Calculated properties

GaAlAu2O4 (R-3m, rhombohedral) by GAM => directionally averaged hole effective mass (harmonic mean) 0.609 m0, isotropic shear modulus μ (Hill approximation) 59.34 GPa, E_VRH 155.8 GPa, elastic modulus C11 229.7 GPa, elastic modulus C12 81.83 GPa
SnAl4Sb2Se (I-42m, tetragonal) by SCAN => directionally averaged hole effective mass (harmonic mean) 0.272 m0
MgAgInTe3 (Cm) by r2SCAN meta-GGA (remark: doubtful) => directionally averaged hole effective mass (harmonic mean) 0.628 m0
Mg8S5Se2Te (P3m1, trigonal) by WC => directionally averaged hole effective mass (harmonic mean) 0.453 m0